Calculated properties

gas-phase reaction Ru(CH3)Cp(CO)2 → RuCp(CO)2 + CH3
functional: CCSD(T)//PBE0-D3(BJ)
remark: not checked against measurements
reaction enthalpy at 298 K: 239.6 kJ mol⁻¹

gas-phase reaction Cu(hfac)(vtms) → Cu(hfac) + vtms, hfac: hexafluoroacetylacetonate, vtms: vinyltrimethylsilane, SiC5H12
functional: RPBE//PBE0-D3(BJ)
remark: not checked against measurements
reaction enthalpy at 298 K: 151.6 kJ mol⁻¹

ligand redistribution B(CH3)3(g) + Zn(C2H5)2(g) → B(CH2CH3)(CH3)2(g) + Zn(C2H5)(CH3)(g)
functional: CCSD(T)//ωB97X-D3(BJ)
remark: not checked against measurements
enthalpy of reaction at 298 K: -11.2 kJ mol⁻¹

the gas-phase reaction ZnHCl → Zn + HCl
functional: ωB97M-V//PBE0-D3(BJ)
remark: not checked against measurements
reaction enthalpy at 298 K: 116.7 kJ mol⁻¹
Gibbs free energy of reaction at 298 K and 1 bar: 86 kJ mol⁻¹
Gibbs free energy of reaction at 500 K and 1 bar: 65 kJ mol⁻¹
Gibbs free energy of reaction at 700 K and 1 bar: 44 kJ mol⁻¹

the gas-phase silylation Ga(C2H5)3 + Si2H6 → Ga(C2H5)2(SiH3) + SiH3CH2CH3
functional: ωB97M-V//ωB97X-D3(BJ)
remark: not checked against measurements
enthalpy of reaction at 298 K: -30.0 kJ mol⁻¹
Gibbs free energy of reaction at 100 °C and 1 bar: -38.3 kJ mol⁻¹
Gibbs free energy of reaction at 200 °C and 1 bar: -40.5 kJ mol⁻¹
Gibbs free energy of reaction at 300 °C and 1 bar: -42.6 kJ mol⁻¹
Gibbs free energy of reaction at 400 °C and 1 bar: -44.7 kJ mol⁻¹

SiH2I + CH3I abstraction channel of the gas-phase SiH2I2 + CH3 reaction
functional: ωB97M-V//ωB97X-D3(BJ)
enthalpy of reaction at 298 K: 67.7 kJ mol⁻¹
Gibbs free energy of reaction at 100 °C and 1 bar: 62.0 kJ mol⁻¹
Gibbs free energy of reaction at 200 °C and 1 bar: 60.6 kJ mol⁻¹
Gibbs free energy of reaction at 300 °C and 1 bar: 59.3 kJ mol⁻¹
Gibbs free energy of reaction at 400 °C and 1 bar: 58.2 kJ mol⁻¹

gas-phase ligand exchange Cu(acac)2 + SiH3N(CH3)2 → Cu(N(CH3)2)(acac) + SiH3OC(CH3)(CHC(CH3)(O)), acac: acetylacetonate
functional: r2SCAN-D4//ωB97X-D3(BJ)
remark: not checked against measurements
enthalpy of reaction at 298 K: 86.7 kJ mol⁻¹

the gas-phase reaction Cu(acac)2 + H2O → Cu(OH)(acac) + Hacac, acac: acetylacetonato
functional: r2SCAN-D4//PBE0-D3(BJ)
remark: not checked against measurements
reaction enthalpy at 298 K: 99.6 kJ mol⁻¹

the gas-phase reaction Mo(CH2CHCH2)Cp(CO)2 → MoCp(CO)2 + CH2CHCH2
functional: ωB97M(2)//PBE0-D3(BJ)
remark: not checked against measurements; a ground state's spin is unsure
reaction enthalpy at 298 K: 361.8 kJ mol⁻¹

WCl6 + HN(CH3)2 → W(N(CH3)2)Cl5 + HCl (protonolysis, gas phase)
functional: ωB97M-V//ωB97X-D3(BJ)
remark: this method missed its lab check on transition metals' reaction enthalpies
enthalpy of reaction at 298 K: -43.2 kJ mol⁻¹
Gibbs free energy of reaction at 100 °C and 1 bar: -44.8 kJ mol⁻¹
Gibbs free energy of reaction at 200 °C and 1 bar: -45.1 kJ mol⁻¹
Gibbs free energy of reaction at 300 °C and 1 bar: -45.5 kJ mol⁻¹
Gibbs free energy of reaction at 400 °C and 1 bar: -46.1 kJ mol⁻¹

gas-phase reaction Ru(acac)2(CO) + SiH3OH → RuH(OSiH3)(acac)2(CO), second reactant: a molecular model of a lone silanol, in its smallest model; surface modeled: silica; acac: acetylacetonate
functional: r2SCAN-D4//ωB97X-D3(BJ)
remark: not checked against measurements; the product's new H bridges the metal and a ligand's carbon; a species has a lower, rearranged form
enthalpy of reaction at 298 K: 52.6 kJ mol⁻¹

ligand redistribution ZrF4(g) + AlH3(g) → ZrHF3(g) + AlH2F(g)
functional: PBE0-D3(BJ)//ωB97X-D3(BJ)
remark: not checked against measurements
enthalpy of reaction at 298 K: 34.9 kJ mol⁻¹

gas-phase reaction ZnHPh → Zn + C6H6
functional: CCSD(T)//PBE0-D3(BJ)
remark: not checked against measurements
reaction enthalpy at 298 K: -20.9 kJ mol⁻¹

gas-phase reaction SiCl3F → SiCl2F + Cl
functional: r2SCAN-D4//PBE0-D3(BJ)
reaction enthalpy at 298 K: 455.9 kJ mol⁻¹

gas-phase reaction Al(EtCp)Cl2 → AlHCl2 + cyclo[C(CHCH3)CHCHCHCH]
functional: r2SCAN+rVV10//PBE0-D3(BJ)
remark: not checked against measurements
reaction enthalpy at 298 K: 195.0 kJ mol⁻¹

gas-phase reaction SiH2I2 + NH3 → SiH2I(NH2) + HI
functional: PBE0-D3(BJ)
reaction enthalpy at 298 K: 21.9 kJ mol⁻¹
ΔrS(298 K, 1 bar): 3 J/(mol K)

ScCl3 + HN(CH3)2 → Sc(N(CH3)2)Cl2 + HCl (protonolysis, gas phase)
functional: r2SCAN-D4//ωB97X-D3(BJ)
remark: the same calculation in ωB97M-V missed its lab check on transition metals' reaction enthalpies
enthalpy of reaction at 298 K: 78.3 kJ mol⁻¹

gas-phase reaction Ta(CH3O)5 → TaH(CH3O)4 + HCHO
functional: ωB97M(2)//PBE0-D3(BJ)
remark: not checked against measurements
reaction enthalpy at 298 K: 213.8 kJ mol⁻¹

gas-phase reaction Si(iBu)(NMe2)3 → SiH(NMe2)3 + Me2C=CH2
functional: PBE0-D3(BJ)
remark: not checked against measurements
reaction enthalpy at 298 K: 114.4 kJ mol⁻¹
ΔrS(298 K, 1 bar): 185 J/(mol K)

gas-phase reaction SiH3(NHtBu) → SiH2 + tBuNH2
functional: ωB97M(2)//PBE0-D3(BJ)
remark: not checked against measurements
reaction enthalpy at 298 K: 272.2 kJ mol⁻¹

gas-phase reaction La(NEtMe)3 → La(NHMe)(NEtMe)2 + C2H4
functional: r2SCAN-D4//PBE0-D3(BJ)
remark: not checked against measurements
reaction enthalpy at 298 K: 91.2 kJ mol⁻¹

gas-phase reaction RuI3 + H2 → RuHI2 + HI
functional: r2SCAN-D4//PBE0-D3(BJ)
remark: not checked against measurements
reaction enthalpy at 298 K: 80.9 kJ mol⁻¹

gas-phase reaction TiEt4 → TiHEt3 + C2H4
functional: ωB97M-V//PBE0-D3(BJ)
remark: not checked against measurements
reaction enthalpy at 298 K: 130.2 kJ mol⁻¹
Gibbs free energy of reaction at 298 K and 1 bar: 86 kJ mol⁻¹
Gibbs free energy of reaction at 500 K and 1 bar: 55 kJ mol⁻¹
Gibbs free energy of reaction at 700 K and 1 bar: 24 kJ mol⁻¹

the gas-phase reaction Si(CH3)3(N(C(CH3)(NCH3))(CH3)) → Si(CH3)3(N(C(CH3)(N))(CH3)) + CH3
functional: RPBE//PBE0-D3(BJ)
reaction enthalpy at 298 K: 279.5 kJ mol⁻¹

gas-phase silylation reaction RhCl(CO)2 + SiHCl3 → Rh(SiCl3)(CO)2 + HCl
functional: CCSD(T)//ωB97X-D3(BJ)
remark: not checked against measurements
enthalpy of reaction at 298 K: 6.3 kJ mol⁻¹

ligand redistribution Rh(CH2CHCH2)(CO)2(g) + AlH3(g) → RhH(CO)2(g) + AlH2(CH2CHCH2)(g)
functional: r2SCAN-D4//ωB97X-D3(BJ)
remark: not checked against measurements
enthalpy of reaction at 298 K: 92.7 kJ mol⁻¹

gas-phase reaction Ir(cod)Cp → IrCp + cod, cod: 1,5-cyclooctadiene
functional: ωB97M(2)//PBE0-D3(BJ)
remark: not checked against measurements
reaction enthalpy at 298 K: 535.3 kJ mol⁻¹

gas-phase reaction RhBr3 + NH3 → RhBr2(NH2) + HBr
functional: CCSD(T)//PBE0-D3(BJ)
remark: not checked against measurements; a ground state's spin is unsure
reaction enthalpy at 298 K: 26.9 kJ mol⁻¹

the gas-phase oxidative addition Ir(MeCp) + H2O → IrH(MeCp)(OH)
functional: r2SCAN-D4//ωB97X-D3(BJ)
remark: the same calculation in ωB97M-V missed its lab check on transition metals' reaction enthalpies; strong spin-orbit coupling is left out
enthalpy of reaction at 298 K: -285.2 kJ mol⁻¹

gas-phase reaction SiF3(StBu) → SiF3(SH) + Me2C=CH2
functional: ωB97M-V//PBE0-D3(BJ)
remark: not checked against measurements
reaction enthalpy at 298 K: 78.2 kJ mol⁻¹
Gibbs free energy of reaction at 298 K and 1 bar: 23 kJ mol⁻¹
Gibbs free energy of reaction at 500 K and 1 bar: -16 kJ mol⁻¹
Gibbs free energy of reaction at 700 K and 1 bar: -55 kJ mol⁻¹

gas-phase protolysis Ru(EtCp)(dmpd) + HCl → Ru(EtCp)Cl + Hdmpd, Hdmpd: 2,4-dimethyl-1,3-pentadiene, dmpd: 2,4-dimethylpentadienyl
functional: ωB97M-V//ωB97X-D3(BJ)
remark: this method missed its lab check on transition metals' reaction enthalpies
enthalpy of reaction at 298 K: 108.1 kJ mol⁻¹
Gibbs free energy of reaction at 100 °C and 1 bar: 73.5 kJ mol⁻¹
Gibbs free energy of reaction at 200 °C and 1 bar: 64.9 kJ mol⁻¹
Gibbs free energy of reaction at 300 °C and 1 bar: 56.7 kJ mol⁻¹
Gibbs free energy of reaction at 400 °C and 1 bar: 48.8 kJ mol⁻¹

gas-phase oxidative addition MoCp(CO)(NO) + SiH2Cl2 → Mo(SiH2Cl)CpCl(CO)(NO)
functional: ωB97M-V//ωB97X-D3(BJ) (ωB97X-V for some structures)
remark: this method missed its lab check on transition metals' reaction enthalpies
enthalpy of reaction at 298 K: -119.7 kJ mol⁻¹
Gibbs free energy of reaction at 100 °C and 1 bar: -50.5 kJ mol⁻¹
Gibbs free energy of reaction at 200 °C and 1 bar: -31.7 kJ mol⁻¹
Gibbs free energy of reaction at 300 °C and 1 bar: -13.0 kJ mol⁻¹
Gibbs free energy of reaction at 400 °C and 1 bar: 5.6 kJ mol⁻¹